Simulation summary

Calculations on interstitial H in 4H-SiC (P63mc) (4H polytype, charge +1, no free-carrier scattering, 1e20 defects/cm³) with PBEsol (partly with r²SCAN force constants) + T-matrix and Boltzmann transport (remark: the same calculation in r2SCAN missed its lab check on dopants that give free carriers; the defect's scattering is probably a little low; rough, as an atom is too loosely held to be harmonic; rough, as it relaxed to another structure than r2SCAN's; that move may be an artifact of one k-point; rough, as its distortion may be an artifact of one k-point) yield an average defect scattering rate of 2 THz phonons from the force-constant difference alone of 0.038 ns⁻¹, an average defect scattering rate of 3 THz phonons from the force-constant difference alone of 0.23 ns⁻¹, an average defect scattering rate of 4 THz phonons from the force-constant difference alone of 1.0 ns⁻¹, an average defect scattering rate of 6 THz phonons from the force-constant difference alone of 33 ns⁻¹, an average defect scattering rate of 8 THz phonons from the force-constant difference alone of 57 ns⁻¹ and an average defect scattering rate of 12 THz phonons from the force-constant difference alone of 58 ns⁻¹.
Calculations on the etch step Cl2(g) → Cl (held as an anion, near the surface but with no covalent bond to it) + Cl (on a further Si and a further Si), with the surface's Si-Si parted (the first reaction of Cl2 near the Ge-Si back bond of (*Si)2(*SiCl)GeCl; Ge in place of the reacting Si atom) on (2×1)-reconstructed Si(100) carrying one Cl on every dimer atom (cell area 1.18 nm²) with transition-state theory on RPBE//r²SCAN+rVV10 (remark: r2SCAN+rVV10 missed its lab check on barriers; another bond may react more easily) yield a log10(rate/s⁻¹) per free site, from the gas at 1 Torr and 25 °C of -24.1, a log10(rate/s⁻¹) per free site, from the gas at 1 Torr and 250 °C of -12.8 and a log10(rate/s⁻¹) per free site, from the gas at 1 Torr and 600 °C of -6.7.